Calculated properties

rSCAN gives Au7Ge (space group No. 225) an energy of formation of 0.08 eV/atom.
SevenNet-0 (machine-learned potential) gives NiCo2Ga3 (space group P4/mmm) (remark: doubtful: it relaxed to a cell whose proportions differ from the given one's by over 8%; without LO-TO splitting) a top optical phonon of 229 cm-1.
HISS predicts that HfWZr2Si4 (space group No. 25) has a computed band gap of 0.00 eV.
CHGNet 0.3.0 (machine-learned potential) gives Ba2SrRu3O9 (space group No. 166) (under 6 GPa pressure) a volume of 13.3 Å³/atom.
PBEsol gives Fe3Pt2Pd (space group No. 74) (without spin polarization) a volume of 12.4 Å³/atom.
HSE06 gives Cd2Be5S7 (space group R3m) a computed band gap of 2.61 eV.
r2SCAN+D3(BJ) predicts that TiMo3Se6Te2 (space group Imm2) (+2.25% biaxial strain in the (010) plane) has a density of states within about 0.4 eV of the Fermi level of 0.389 states/eV per atom, an energy relative to the unstrained cell of 11.35 meV/atom and a mean in-plane stress, positive in tension of 3.756 GPa.
rVV10 gives C22H14 (space group No. 2) (under 1 GPa pressure) (remark: doubtful: the cell isn't fully relaxed) a lowest optical phonon at the zone centre (negative if imaginary) of 47.98 cm⁻¹.